According to PET-OMat-S (machine-learned potential), tetragonal AuPd₂Sn [I4̄m2] has a shear modulus (Hill average) of 19.40 GPa, a Young's modulus (Hill average) of 55.43 GPa, an elastic constant C11 of 148.1 GPa, an elastic constant C12 of 140.6 GPa, an elastic constant C13 of 112.9 GPa and an elastic constant C33 of 147.9 GPa.